Simulation summary

We ran TM on MgCd3Zn2O6 (space group Cm) and found that its calculated largest energy gap near the Fermi level is 0.296 eV and its calculated ε(lowest unoccupied) − ε(highest occupied) is 0.296 eV.